- p-OSG (SiCOH) with 2 CH3 per 3 Si (cell composition Si<sub>27</sub>C<sub>18</sub>O<sub>45</sub>H<sub>54</sub>), one Ar atom, one amorphous cell, at the diffusion path's bottleneck, nearest atom 2.94 Å from its center in the gas-free matrix, minimum penetrant–matrix distance Ar–H 2.98 Å: PBE0-D3(BJ) on r2SCAN+rVV10 geometries (remark: not checked against measurements; the glass is a bond-switching model) barrier to permeation (highest point of the easiest path through the glass, relative to the free gas) -0.13 eV, barrier to diffusion (highest point of the easiest path through the glass, relative to the lowest site) 0.06 eV
- amorphous Ga-Zn oxide (Ga:Zn = 1:2), Zn atom (neighbours O at 1.88, 1.95, 2.03 and 2.07 Å; H at 1.92 Å; nearest metal Zn at 2.81 Å; 1.92 Å from the defect) at interstitial H (charge 0; as H on metal; nearest metals Zn at 1.7 Å, Zn at 1.9 Å, Zn at 2.9 Å, Zn at 3.0 Å and Ga at 3.1 Å): HSE06 on r2SCAN geometries (remark: a learned potential made the glass; the isotropic part lacks core polarization; this form is never the stable one in HSE06) isotropic ⁶⁷Zn hyperfine coupling -35.4 MHz, principal ⁶⁷Zn hyperfine value (smallest in size) -23.5 MHz, principal ⁶⁷Zn hyperfine value (middle in size) -37.7 MHz, principal ⁶⁷Zn hyperfine value (largest in size) -44.9 MHz